h-BN, V_N–Be_B center, at the measured lattice, charge +1, spin 1/2, about Cs symmetry, nucleus: B with 3 N at 1.40 to 1.48 Å, 2.57 Å from the atom with the most spin, mean of 2 alike by r²SCAN on HSE06 geometries (remark: this charge is never the stable one) -> ¹¹B quadrupolar coupling constant C_Q 3.66 MHz, net unpaired spin inside the atomic Voronoi polyhedron 0.003 electrons